Simulation summary

Formula & Symmetry & Theory & Result \\
\hline
YFe & Pnma & r²SCAN & mean Bader charge (Y) 1.41 e; mean Bader charge (Fe) -1.41 e \\
Hf$_{2}$CS MAX phase & P6$_{3}$/mmc & r²SCAN & states at the Fermi level 0.14 per eV per atom \\
Bi(HF)(BF$_{4}$)$_{2}$F & P2$_{1}$/m & r2SCAN with spin–orbit coupling & valence spin splitting 0.00 meV; valence spin splitting coefficient α 0.00 eV Å; conduction spin splitting 0.00 meV; conduction spin splitting coefficient α 0.00 eV Å \\
C$_{13}$H$_{9}$Cl$_{2}$N$_{5}$OS$_{2}$ & P$\bar{1}$ & r2SCAN+rVV10 & hole mass (at 14° from c) 18 m_e; hole mass (at 14° from the normal to the bc plane) 39 m_e \\